Simulation summary

1. NiFe<sub>2</sub>As in I4/mmm, (100)-oriented surface, 3.5-Å-thick slab: r2SCAN+SOC γ<sub>surf</sub> 1.51 J m-2
2. Al<sub>2</sub>Ni in I4/mmm, (100)-oriented surface, 6.0-Å-thick slab: r2SCAN γ<sub>surf</sub> 1.64 J m-2
3. MgCu5 in C2/m, (100) surface, 11.6 Å film: HSE06 (remark: doubtful: it includes the strain energy of another functional's geometry) γ<sub>surf</sub> 1.52 J m-2
4. Ru<sub>5</sub>Nb<sub>2</sub>Ti<sub>3</sub> in P4/mmm, (101)-oriented surface, 12.0-Å-thick slab: r2SCAN γ<sub>surf</sub> 2.76 J m-2
5. LaVNiP2 in I-4m2, (100) surface, 3.8 Å film: PBEsol γ<sub>surf</sub> 1.41 J m-2
6. Tl<sub>2</sub>PdCl<sub>6</sub> in Fm-3m, (111)-oriented surface, 11.2-Å-thick slab: r2SCAN γ<sub>surf</sub> 0.09 J m-2
7. Sn<sub>2</sub>AuPd<sub>3</sub>Sb<sub>6</sub> in R-3, (0001)-oriented surface, 7.5-Å-thick slab: PET-OMAD-S (machine-learned potential) γ<sub>surf</sub> 0.98 J m-2
8. LaNaRb<sub>2</sub>F<sub>6</sub> in I4/m, (100)-oriented surface, 9.5-Å-thick slab: HISS (remark: doubtful: it includes the strain energy of another functional's geometry) γ<sub>surf</sub> 0.45 J m-2
9. Cr<sub>3</sub>N in P6<sub>3</sub>22, (11-20)-oriented surface, 6.9-Å-thick slab: HSE12s (remark: doubtful: it includes the strain energy of another functional's geometry) γ<sub>surf</sub> 2.40 J m-2
10. Pd<sub>6</sub>MnMg in I4mm, (100)-oriented surface, 3.9-Å-thick slab: AM05 (remark: doubtful: it includes the strain energy of another functional's geometry) γ<sub>surf</sub> 1.81 J m-2
11. Ti3FeIr2 in P4/mmm, (101) surface, 11.2 Å film: r2SCAN+rVV10 γ<sub>surf</sub> 3.06 J m-2
12. AuMn<sub>2</sub>C in R-3m, (11-20)-oriented surface, 5.8-Å-thick slab: MACE-MPA-0 (machine-learned potential) γ<sub>surf</sub> 1.90 J m-2
13. AlZn<sub>3</sub> in P4/mmm, (110)-oriented surface, 5.9-Å-thick slab: LDA (remark: doubtful: it includes the strain energy of another functional's geometry) γ<sub>surf</sub> 1.18 J m-2
14. Ga<sub>2</sub>AuPtLa in P4/nmm, (110)-oriented surface, 4.4-Å-thick slab: PBEsol γ<sub>surf</sub> 1.16 J m-2
15. Rh<sub>2</sub>B in Pnnm, (001)-oriented surface, 7.9-Å-thick slab: PET-MAD-S 1.6 (machine-learned potential) γ<sub>surf</sub> 2.66 J m-2
16. InAgNi<sub>2</sub> in P-3m1, (10-10)-oriented surface, 10.2-Å-thick slab: LDA (remark: doubtful: it includes the strain energy of another functional's geometry) γ<sub>surf</sub> 1.55 J m-2
17. LaYPt2 in Amm2, (010) surface, 11.5 Å film: r2SCAN γ<sub>surf</sub> 1.25 J m-2
18. NiPt<sub>4</sub>Fe<sub>4</sub> in I4/mmm, (100)-oriented surface, 8.1-Å-thick slab: HISS (remark: doubtful: it includes the strain energy of another functional's geometry) γ<sub>surf</sub> 2.13 J m-2
19. InZr<sub>4</sub>Sc in Cmmm, (010)-oriented surface, 21.2-Å-thick slab: LDA (remark: doubtful: it includes the strain energy of another functional's geometry) γ<sub>surf</sub> 2.15 J m-2
20. Rh2Au3Zn4 in P-3m1, (10-10) surface, 11.1 Å film: PET-OMat-S (machine-learned potential) γ<sub>surf</sub> 1.27 J m-2
21. Ag2CdSiTe4 in I-42m, (100) surface, 6.3 Å film: r2SCAN γ<sub>surf</sub> 0.22 J m-2
22. Ni<sub>7</sub>Rh<sub>3</sub> in C2/m, (110)-oriented surface, 13.8-Å-thick slab: r2SCAN (remark: doubtful) γ<sub>surf</sub> 2.46 J m-2
23. Au2Ag in I4/mmm, (001) surface, 12.3 Å film: optB86b-vdW (remark: doubtful: it includes the strain energy of another functional's geometry) γ<sub>surf</sub> 1.13 J m-2
24. dittmarite-type KH2NiPO5, (1 0 0) slab, 11.0 Å film: HSE06 γ<sub>surf</sub> 0.46 J m-2